[r²SCAN+rVV10] clean Cu(100) surface, Cl atom (in ClH2Si; bonded to Si, and to Cu of the surface) of reacted SiH2Cl2 (split into ClH2Si (on Cu) and Cl (on Cu)), surface coverage 0.99 nm⁻² (remark: other products may be lower): interatomic distance between bonded Cl and Si atoms = 2.17 Å, Cl–Cu bond length to the surface = 2.56 Å, vertical distance above the highest heavy atom of the adsorbate-free surface = 2.4 Å
[r²SCAN+rVV10] bare wurtzite ZnO(10-10), Cl atom (in Cl3Si; bonded to Si, and to Zn of the surface) of the adsorbed product of the step SiCl3* → SiCl2* + Cl* (earlier: Si2Cl6 dissociates at its bond to SiCl3; SiCl3 = trichlorosilyl), coverage 0.75 per nm² (remark: the product may have lower forms): interatomic distance between bonded Cl and Si atoms = 2.18 Å, Cl–Zn bond length to the surface = 2.40 Å, vertical distance above the highest heavy atom of the adsorbate-free surface = 2.2 Å